First-principles data

* Ag3Sn4 (Amm2, orthorhombic): r²SCAN density of states N(E) averaged over approximately E_F ± 0.2 eV 0.337 states/eV per atom
* Ge2Sc2Te5 (P-3m1), P-3m1 order with 0% unlike pairs: rev-vdW-DF2 crystallographic density D_x 5.854 g/cm3, average nearest-neighbor distance ⟨d_NN⟩ 2.873 Å, lattice parameter a 4.098 Å, cell length c 34.06 Å